With r2SCAN meta-GGA, we obtain for a (131) slab of TaHf5C6 (C2/m) a work function of 3.71 eV.